At the r2SCAN+D3(BJ) level, a sheet of In2TeSe (space group P3m1) (1 layer) (remark: doubtful) shows an ionization energy of 5.9 eV. According to GLLB-SC, a free-standing 2D crystal of orthorhombic BN (space group Fmm2) (3-layer-thick film) has a mean electron effective mass of 0.48 m_e. At the GGA-PBE level, rhombohedral Cu$_3$VSe$_3$S (space group R3m) shows a bulk modulus of 37 GPa. At the PBE+D3(BJ) level, hexagonal ZnS(10-10) (9.8-Å-thick slab) shows an ionization energy of 5.9 eV. In experiments on ZnS (phase not stated), the ionisation energy is 7.5 eV (photothreshold). According to GGA-PBE, a neutral W vacancy in WVS2Se2 (space group P3m1) (24-atom cell) has a density of states within about 0.4 eV of the Fermi level of 0.521 states/eV per atom, a spin polarisation near the Fermi level of -10.32 %, a net spin moment of the cell of 3.005 μB and a largest spin moment on one atom of 0.940 μB. At the PET-MAD-S 1.6 (machine-learned potential) level, the (100) surface of Zr5C2N3 (space group C2/m) (3.6 Å film) shows a surface energy of 2.1 J/m2. At the PET-MAD-S 1.6 (machine-learned potential) level, a lead dopant on an indium site (Pb$_{\mathrm{In}}$) (site 2 of 2) in trigonal In$_2$GaAlSb$_4$ (space group P3m1) (on 1 of 8 sublattice sites) shows a substitution energy of 0.8 eV. At the GGA-PBE level, monoclinic MgSnO$_2$(010) (space group P2$_1$/m) (3.5-Å-thick slab) (remark: doubtful: it includes the strain energy of another functional's geometry) shows a surface energy of 0.8 J/m2.